When neutral v(Al) (site 5 of 6) in NiAgCu2Al6 (Cm, monoclinic) (30-atom cell, from the pure elements) is calculated with r2SCAN+rVV10, the energy of formation is 0.86 eV.
When neutral Zr(Y) in YZrN2 (P4/mmm, tetragonal) (32-atom cell, from the pure elements) is calculated with mBEEF (remark: doubtful: it includes the strain energy of another functional's geometry), the energy of formation is -0.04 eV.
We ran PET-OMAD-S (machine-learned potential) on neutral Ta(Hf) (site 2 of 3) in Hf5Ta2C7 (P-1, triclinic) (28-atom cell, from the pure elements) and found that its energy of formation is 0.57 eV.
We ran PET-OMat-S (machine-learned potential) on neutral Nb(Ta) (site 1 of 2) in HfTa2Nb5N8 (P1, triclinic) (32-atom cell, from the pure elements) and found that its energy of formation is -0.01 eV.